{"formula": "V₂Cr₃", "sg": "I4/mmm", "xc": "SevenNet-0 (machine-learned potential)", "energy of formation [eV per atom]": -0.1}
{"formula": "Cd₂Be₃O₅", "sg": "I4̄m2", "xc": "HSE12s", "calculated smallest direct gap [eV]": 3.091}
{"formula": "Fe₄Ir₈In₃Ga", "sg": "Pm3̄m", "xc": "MACE-MPA-0 (machine-learned potential)", "energy of formation [eV per atom]": 0.0}
{"formula": "Ag₂B₂SSe₃", "sg": "P1", "case": "P1 ordering, 42% unlike pairs", "xc": "HSE", "volume [Å³ per atom]": 18}
{"formula": "Ba₂FePbS₆", "sg": "P4/mmm", "xc": "r2SCAN+SOC", "net moment [μB per atom]": 0.4}
{"formula": "CsRbAg₆Te₄", "sg": "C2/m", "case": "-0.8% [001] uniaxial strain", "xc": "HSE", "calculated smallest direct gap [eV]": 2.935, "hole mass (harmonic mean over directions) [m_e]": 0.636, "energy relative to the unstrained cell [meV/atom]": 0.096, "uniaxial stress, positive in tension [GPa]": -0.091}
{"formula": "LiHg₂AlSe₄", "sg": "I4̄", "xc": "WC", "lowest optical phonon at the zone centre (negative if imaginary) [cm⁻¹]": 24.81}
{"formula": "RbLaS₂", "sg": "R3̄m", "xc": "rMGGAC", "hole mass (harmonic mean over directions) [m_e]": 0.882}
{"formula": "Mg₂HfTiN₄", "sg": "P1", "xc": "r²SCAN", "remark": "doubtful: the cells may differ in a second way, such as a distortion that only some of them made, so their differences needn't come from the stated change", "hole mass (harmonic mean over directions) [m_e]": 1.427, "energy relative to the P2/m order [meV/atom]": -4.981}
{"formula": "WPt₇", "sg": "Fm3̄m", "xc": "HSE12s", "remark": "without LO-TO splitting", "top optical phonon [cm⁻¹]": 201}
{"formula": "Be₃CdCu₃S₇", "sg": "R3m", "xc": "PET-OMAD-S (machine-learned potential)", "remark": "without LO-TO splitting", "top optical phonon [cm⁻¹]": 565}
{"formula": "Ag₂CoGeSe₄", "sg": "Pmn2₁", "case": "↑↓↑↓ spin order", "xc": "GGA-PBEsol", "net moment [μB per atom]": 0.0}
{"formula": "MnIr₃O₈", "sg": "R3̄m", "xc": "LDA (VWN)", "density of states within about 0.4 eV of the Fermi level [states/eV per atom]": 0.702, "spin polarisation near the Fermi level [%]": 0.64, "largest spin moment on one atom [μB]": 2.676}
{"formula": "BaAg2ZrTeS2Se", "sg": "P1", "xc": "HSE", "remark": "doubtful: it includes the strain energy of another functional's geometry", "energy of formation [eV per atom]": -1.1}
{"formula": "Ge7Si", "sg": "P-43m", "xc": "GGA-PBEsol", "Poisson's ratio (Hill average)": 0.221, "Vickers hardness (empirical estimate) [GPa]": 7.438, "longitudinal speed of sound in a polycrystal [km/s]": 5.282, "transverse speed of sound in a polycrystal [km/s]": 3.160, "elastic Debye temperature [K]": 368.4}
{"formula": "LaY2Al3O9", "sg": "Cm", "xc": "mBJ", "remark": "doubtful", "hole mass (harmonic mean over directions) [m_e]": 5.927}
{"formula": "Pt7Si", "sg": "Fm-3m", "xc": "GGA-PBEsol", "energy of formation [eV per atom]": -0.2}
{"formula": "Zr6MoWN12", "sg": "Cm", "xc": "r²SCAN", "hole mass (harmonic mean over directions) [m_e]": 1.714}
{"formula": "InAl₅As₃P₃", "sg": "P3m1", "case": "P = 3 GPa", "xc": "r2SCAN50", "calculated band gap [eV]": 3.3}
{"formula": "HfSeHBr", "sg": "R3m", "xc": "rev-vdW-DF2", "bulk modulus [GPa]": 43}
{"formula": "ScCoBC", "sg": "Pm", "case": "Pm ordering, 33% unlike pairs", "xc": "GGA-PBEsol", "energy relative to the Pmm2 order [meV/atom]": -13.80}
{"formula": "Hf₂Ti₄NiSb", "sg": "Pm", "xc": "r²SCAN", "volume [Å³ per atom]": 18}
{"formula": "Mn2SnGe", "sg": "I4mm", "case": "+3% biaxial strain in the (001) plane", "xc": "r2SCAN+SOC", "density of states within about 0.2 eV of the Fermi level [states/eV per atom]": 0.810, "mean Fermi velocity [10⁵ m/s]": 1.350, "energy relative to the unstrained cell [meV/atom]": 20.84, "mean in-plane stress, positive in tension [GPa]": 6.992}
{"formula": "C24H20O4", "sg": "P21/c", "case": "at 4 GPa", "xc": "r2SCAN+D3(BJ)", "lowest optical phonon at the zone centre (negative if imaginary) [cm⁻¹]": 29.55}